Computed values

[HSE06] tetragonal InAgGeO4 (space group I-4, no. 82), neutral antisite Ag on the Ge sublattice, supercell of 28 atoms: calculated maximum gap around the Fermi energy = 1.509 eV, calculated HOMO-LUMO gap = 0.000 eV
[HSE06+D3(BJ)] monoclinic VWS2Se2 (space group Pm, no. 6): largest local spin magnetic moment μ_spin = 1.141 μ_B
[r2SCAN+rVV10] Si (space group Ia-3), W substituting for Si, 1 in 64 (remark: doubtful: the moment doesn't fit the electron count, so bands are partly filled on this k-mesh): cell spin magnetic moment = 1.762 μ_B, largest local spin magnetic moment μ_spin = 1.023 μ_B
[PBEsol] rhombohedral HgCd4S2Se3 (space group R3m, no. 160): E_form = -0.50 eV atom⁻¹
[PBEsol] monoclinic GaZn8Ag2 (space group C2/m, no. 12): E_form = 0.00 eV atom⁻¹
[r2SCAN] Sc3Au2Cu (space group P4/mmm), (110) surface, 4.7 Å film: E_vac − EF = 3.69 eV
[r2SCAN+SOC] monoclinic Ti2Hf3C5 (space group C2/m, no. 12), substitutional Ta impurity at the Ti site, 1/6 substitution: mean density of states in a window of roughly ±0.4 eV centred on EF = 0.146 states/eV per atom
[PBEsol] (001) tetragonal ULiN2 surface (space group I41/amd, no. 141), 8.3-Å-thick slab: total magnetic moment per atom = 0.25 μB per atom
[BEEF-vdW] (10-10) rhombohedral In3La4 surface (space group R-3, no. 148), 8.4-Å-thick slab (remark: doubtful: it includes the strain energy of another functional's geometry): E_surf = 0.80 J m⁻²
[PBEsol] tetragonal SnCd4S5 (space group I4/mmm, no. 139): E_form = -0.53 eV atom⁻¹
[PBEsol] (010) monoclinic SnAgYTe3 surface (space group P21/m, no. 11), 8.5-Å-thick slab: ionization potential (IP) = 5.02 eV
[HSE06] (001) cubic Ta4SiSe8 surface (space group F-43m, no. 216), 10.3-Å-thick slab (remark: doubtful: it includes the strain energy of another functional's geometry): E_surf = 0.12 J m⁻²
[r2SCAN] trigonal CuHf6As2 (space group P31m, no. 157), neutral As-site vacancy, 27-atom supercell, referenced to the pure elements: ΔEf = 4.87 eV
[PBEsol] (100) tetragonal Fe2Ge surface (space group I4/mmm, no. 139), 7.6-Å-thick slab: E_vac − EF = 4.19 eV
[r2SCAN+SOC] tetragonal InNbTa (space group I4mm, no. 107), neutral antisite Nb on the Ta sublattice, supercell of 27 atoms: mean density of states in a window of roughly ±0.4 eV centred on EF = 0.752 states/eV per atom
[B3LYP] monoclinic GaIn3Sc2N6 (space group Pm, no. 6), neutral antisite In on the Sc sublattice (site 2 of 2), supercell of 24 atoms: calculated maximum gap around the Fermi energy = 1.814 eV, calculated HOMO-LUMO gap = 1.814 eV
[HSE06] Mg2GeSi2O8 (space group C2/m): length of lattice vector a = 12.22 angstrom, b-axis length = 2.940 angstrom, lattice constant c = 9.356 angstrom
[r2SCAN] C14 Co2Nb, substitutional Ir impurity at the Co site (site 1 of 2), 1/24 substitution: substitution energy = -0.63 eV
[PET-OMAD-S (machine-learned potential)] orthorhombic Y2S2Te (space group Immm, no. 71): bulk modulus K = 47 GPa
[r2SCAN] (010) monoclinic HgTi2Br4 surface (space group C2/m, no. 12), 5.2-Å-thick slab: CBM depth below vacuum = 3.79 eV
[r2SCAN] trigonal Au2Pd2Mo (space group P-3m1, no. 164): length of lattice vector a = 2.805 angstrom, lattice constant c = 11.81 angstrom
[r2SCAN+SOC] tetragonal InZnSc6 (space group P4/mmm, no. 123), neutral Sc-site vacancy (next to 4 In and 8 Sc), supercell of 32 atoms: mean density of states in a window of roughly ±0.4 eV centred on EF = 1.268 states/eV per atom
[r2SCAN] (010) orthorhombic Sc4CP2 surface (space group Pbam, no. 55), 15.5-Å-thick slab: E_surf = 1.70 J m⁻²
[r2SCAN] orthorhombic Cu2SiSe3 (space group Cmc21, no. 36), substitutional Bi impurity at the Si site, 1/6 substitution: substitution energy = 1.21 eV
[PBEsol] tetragonal Al2S3 (space group I41md, no. 109): E_form = -1.04 eV atom⁻¹ [measured: Al2S3 (P61): formation enthalpy = -724 kJ/mol, or -1.501 eV/atom (single crystal, 298 K)]
[HSE06] tetragonal Au6Mg (space group P4/mmm, no. 123), substitutional Ag impurity at the Au site (8-fold site), 1/24 substitution: mean density of states in a window of roughly ±0.4 eV centred on EF = 0.239 states/eV per atom
[PBEsol] alpha-BiSeO3Cl, neutral O-site vacancy (site 3 of 3), 24-atom supercell, referenced to the pure elements: ΔEf = 2.43 eV
[HSE06] rhombohedral Al2Ga4N3P3 (space group R3, no. 146): calculated bandgap = 0.00 eV
[PBEsol] cubic ZnNiCoTi (space group F-43m, no. 216), substitutional Pt impurity at the Co site, 1/8 substitution: mean density of states in a window of roughly ±0.4 eV centred on EF = 0.771 states/eV per atom
[B3LYP] hexagonal VMo3Te8 (space group P-6m2, no. 187): calculated maximum gap around the Fermi energy = 0.973 eV, calculated HOMO-LUMO gap = 0.973 eV, largest local spin magnetic moment μ_spin = 1.362 μ_B
[rVV10] trigonal MnS2O6F2 (space group P-3, no. 147): largest local spin magnetic moment μ_spin = 4.362 μ_B
[HSE06] Co3NiSi8 (space group P4/mmm), As substituting for Si (next to 2 Co and 2 Ni), 1 in 32: substitution energy = 0.78 eV